Simulation summary

According to r2SCAN+rVV10, an O atom (in Cl3H3HfO4Ta; bonded to Ta and Hf; accepting an H bond from O) of the adsorbed product of the step Ta-O-H* + HfCl4 → Ta-O-HfCl3* + HCl (earlier: TaCl5 binds at O-H and loses Cl as HCl, then H2O replaces the grafted group's Cl with OH, releasing HCl (four times)) on α-cristobalite SiO<sub>2</sub>(101) with 4.9 Q³ silanols/nm² (adsorbate coverage of 0.61 per nm²) (remark: the product may have lower forms) has a length of the O–Ta bond of 1.91 angstrom, a length of the O–Hf bond of 2.00 angstrom, a H-bond distance as acceptor, measured to the H on the donor O of 1.86 angstrom and a vertical position with respect to the top non-H surface atom prior to adsorption of 1.4 angstrom.